r2SCAN+rVV10 predicts that Li2BaSnS4 (space group I-42m) has a calculated direct band gap of 2.89 eV. As measured, it has a band gap of 3.07 eV (tetragonal).
r²SCAN gives Pb5HfTi4O15 (space group Cm) a volume per atom of 13.2 Å³ per atom.
r²SCAN gives Mo3N2 (space group C2/m) a compression modulus of 337 GPa.
r²SCAN gives Co28Al (space group I-43m) a modulus of rigidity (G) of 69 GPa and an elastic modulus of 187 GPa.
r²SCAN gives Tb5Sb4Te (space group Immm) a compression modulus of 65 GPa.
r2SCAN+rVV10 gives spinel trinickel tetrasulfide a net spin moment of 0.04 Bohr magnetons per atom.
r²SCAN gives the (332) face of Nb4NiGa (space group P4/mcc) (no spin) a work function of 4.24 eV.
the study of adsorption in HSE06+D4 (starting from r2SCAN's structures) gives the (001) surface of BaLa2O4 (space group Pnma) a ΔE_F* (HSE06+D4) of 0.496 eV.
r²SCAN gives Hf6Fe16Si7 (space group Fm-3m) an E_f of -0.40 eV per atom.
r2SCAN+rVV10 gives the (210) face of YIrGe (space group Pnma) an E_surf of 1.81 J m⁻².
DD-RSH-CAM with spin-orbit coupling predicts that Ba2NF (space group R-3m) has a calculated VBM–CBM gap of 2.59 eV.
HSE06 with spin-orbit coupling predicts that Ba3In2Sb4 (space group Pnnm) has a calculated VBM–CBM gap of 0.27 eV.